{"compound": "orthorhombic perovskite KNbO₃", "system": "Re at the Nb position, 1 in 6", "method": "r²SCAN", "calculated width of the largest electronic gap close to EF [eV]": 1.506, "calculated E_LUMO − E_HOMO [eV]": 0.000}
{"compound": "Sb₂SnTe₄", "space_group": "R-3m", "system": "Mo at the Sb position, 1 in 8", "method": "r²SCANh", "calculated width of the largest electronic gap close to EF [eV]": 0.596, "calculated E_LUMO − E_HOMO [eV]": 0.596, "net spin magnetization integrated over the cell [μ_B]": 3, "largest atomic spin magnetic moment [μ_B]": 2.488}
{"compound": "Br₃CdIn", "space_group": "Pnma", "system": "Te at the Br position (2-fold site), 1 in 24", "method": "revPBE0", "remark": "doubtful", "calculated width of the largest electronic gap close to EF [eV]": 1.923}
{"compound": "F₆GeHg", "space_group": "R-3", "method": "HSE06", "calculated width of the largest electronic gap close to EF [eV]": 4.912, "calculated E_LUMO − E_HOMO [eV]": 4.912}
{"compound": "Ca₂O₃Zn", "space_group": "Cmc2₁", "system": "Br at the O position (4-fold site), 1 in 24", "method": "PBEsol", "calculated width of the largest electronic gap close to EF [eV]": 2.227, "calculated E_LUMO − E_HOMO [eV]": 0.000}
{"compound": "Hg₆SeTe₅", "space_group": "Pm", "system": "neutral Te vacancy (site 2 of 5), 24-atom cell", "method": "r²SCANh", "calculated width of the largest electronic gap close to EF [eV]": 0.566, "calculated E_LUMO − E_HOMO [eV]": 0.566}
{"compound": "CrMgO₇P₂", "space_group": "C2", "system": "neutral O vacancy (site 3 of 4), 33-atom cell", "method": "DD-r²SCANH", "calculated width of the largest electronic gap close to EF [eV]": 6.195, "calculated E_LUMO − E_HOMO [eV]": 6.195, "net spin magnetization integrated over the cell [μ_B]": 12, "largest atomic spin magnetic moment [μ_B]": 3.419}
{"compound": "Br₄STl₆", "space_group": "P4/mnc", "system": "Pb at the Tl position (site 1 of 2), 1 in 24", "method": "HISS", "calculated width of the largest electronic gap close to EF [eV]": 2.219, "largest atomic spin magnetic moment [μ_B]": 0.060}